DFT results

tetragonal P42/nmc ZrO2 with Ca substituting 3.12% of the cation sites and charge-compensating vacancies on 1.56% of the O sites, clamped to the polar phase's (111) plane at 0% biaxial strain, in its own lowest orientation, one quasi-random Zr31CaO63 cell | r2SCAN+rVV10 | mean Bader charge of Ca: 1.58 e | mean Bader charge of Zr: 2.69 e | mean Bader charge of O: -1.35 e
Ca-doped antipolar orthorhombic Pbca HfO2 with 3.12% Ca on the cation sites and 1.56% charge-compensating O vacancies on the O sites, clamped to the polar phase's (001) plane at 0% biaxial strain, in its own lowest orientation, one quasi-random Hf31CaO63 cell | r2SCAN+rVV10 | mean Bader charge of Ca: 1.58 e | mean Bader charge of Hf: 2.73 e | mean Bader charge of O: -1.37 e